Simulation summary

Q: What does r2SCAN+rVV10 give for a freestanding sheet of Tl2HfSe3 (P21/m) (layer number N = 1)?
A: The electron affinity is 3.17 eV.

Task: estimate the PBEsol+D3 result for a (001) slab of KCuS (Pnma) (film thickness 9.3 Å) (remark: doubtful: it includes the strain energy of another functional's geometry).
Answer: surface energy 0.52 J/m2

Q: What does PET-OMat-S (machine-learned potential) give for SrCoRuGe2 (I-4m2)?
A: The bulk modulus is 74 GPa.

Task: estimate the r2SCAN+rVV10 result for a (001) slab of Rh3Ni2CuAl6 (C2/m) (film thickness 12.4 Å).
Answer: surface energy 1.95 J/m2

Q: What does r2SCAN give for Sc2Al4As5Se (C2)?
A: The density of states within about 0.4 eV of the Fermi level is 0.169 states/eV per atom, the highest zone-centre vibration of the computed cell is 329.0 cm⁻¹ and the energy of mixing from Sc6As5Se and Al6As5Se in the C2/m structure is 73.08 meV/atom.

Task: estimate the r2SCAN result for Ba3SrO4 (Amm2).
Answer: hole mass (harmonic mean over directions) 2.079 m_e

Q: What does HSE06 give for V_Zn× (site 1 of 2) in Hg3Zn2Se5 (Cm) (30-atom host supercell)?
A: The calculated widest gap near the Fermi level is 0.803 eV and the calculated gap between filled and empty levels is 0.000 eV.

Task: estimate the HSE06 result for a (001) slab of Sc2CoSiGe (C2/m) (film thickness 8.3 Å) (remark: doubtful: it includes the strain energy of another functional's geometry).
Answer: surface energy 1.30 J/m2

Task: estimate the HSE06 result for Ag_Ni in Fe2Co3Pt2Ni (C2) (1/4 substitution) (remark: doubtful: the cells may be in different spin or electronic states, so their differences needn't come from the stated change).
Answer: density of states within about 0.4 eV of the Fermi level 0.348 states/eV per atom, spin polarisation near the Fermi level -48.10 %, net spin moment of the cell 53.86 μB and largest spin moment on one atom 3.403 μB

Task: estimate the HSE06 result for As_Mo in wolframite-type MgMoO4 (P2/c) (1/4 substitution).
Answer: lattice constant a 4.637 Å, lattice constant b 5.634 Å, lattice constant c 4.896 Å, mean distance from the doped site to its 4 nearest neighbours 1.805 Å and change in volume per atom -1.790 %

Task: estimate the HSE06 result for Sb_Ta (12-fold site) in Ta3B2 (P4/mbm) (1/18 substitution).
Answer: substitution energy 3.16 eV

Task: estimate the PBEsol result for a (100) slab of RuPd2NiGe2 (P42/nmc) (film thickness 3.7 Å).
Answer: density of states within about 0.2 eV of the Fermi level 0.974 states/eV per atom, spin polarisation near the Fermi level -12.71 % and largest spin moment on one atom 0.499 μB

Q: What does PBEsol give for a (110) slab of IrNi4Zn5 (P4/mmm) (film thickness 4.1 Å)?
A: The calculated band gap is 0.00 eV.

Q: What does r2SCAN+SOC give for In_Al (site 1 of 3) in Ca2MgAu3Al4 (C222) (1/12 substitution)?
A: The density of states within about 0.4 eV of the Fermi level is 0.461 states/eV per atom.

Task: estimate the MS-PBEl result for a (110) slab of Hf3Cu (P4/mmm) (film thickness 8.8 Å).
Answer: work function 3.86 eV

Q: What does r2SCAN+rVV10 give for a (11-20) slab of SrGeF6 (R-3m) (film thickness 10.7 Å)?
A: The ionization potential is 9.85 eV.

Task: estimate the HSE06 result for K_Y in AlB2-type YB2 (1/8 substitution).
Answer: substitution energy 5.76 eV

Task: estimate the LDA result for a freestanding sheet of Ga2TeSe (P3m1) (layer number N = 1) (remark: doubtful).
Answer: electron affinity 3.88 eV

Task: estimate the HSE12s result for a (100) slab of VNi3 (Pmmn) (film thickness 6.1 Å).
Answer: work function 4.85 eV

Task: estimate the PBEsol result for Pt_Rh (next to 6 Rh and 6 Sn) in Rh5Sn3 (Cmmm) (1/20 substitution).
Answer: density of states within about 0.4 eV of the Fermi level 0.503 states/eV per atom

Q: What does optPBE-vdW give for a slab cut parallel to the (10-11) plane of BaFe2H6 (approximately 9 Å thick, indexed in the unit cell of the ordered structure)?
A: The work function is 3.72 eV.

Task: estimate the r2SCAN result for ZrTiCu (P4/nmm).
Answer: elastic constant C33 211.0 GPa, elastic constant C44 43.89 GPa, Poisson's ratio (Hill average) 0.347, longitudinal speed of sound in a polycrystal 5.129 km/s, transverse speed of sound in a polycrystal 2.483 km/s and elastic Debye temperature 321.0 K

Q: What does r2SCAN give for Sn_Al in Co2AlSi2 (P-3m1) (1/9 substitution)?
A: The lattice constant a is 3.922 Å, the lattice constant c is 4.586 Å, the mean distance from the doped site to its 6 nearest neighbours is 2.442 Å and the change in volume per atom is 1.517 %.

Q: What does PBE0-1/3+SOC give for Na_Cu (site 2 of 2) in kesterite Cu2ZnSnSe4 (I-4) (1/10 substitution)?
A: The calculated widest gap near the Fermi level is 2.235 eV and the calculated gap between filled and empty levels is 2.235 eV.
In experiments on undoped Cu2ZnSnSe4 (tetragonal, I-4), the band gap is 1.0 eV.